Calculated properties

Nb transport along the (11$\bar{2}$2)/[1$\bar{1}$00] symmetric tilt grain boundary in hexagonal close-packed Ru by DFT (r2SCAN) (remark: this method missed its lab check) -> migration barrier of the Nb_Ru–V_Ru complex in the [1$\bar{1}$00] direction 2.23 eV, migration barrier of the Nb_Ru–V_Ru complex in the [11$\bar{2}$$\bar{3}$] direction 1.69 eV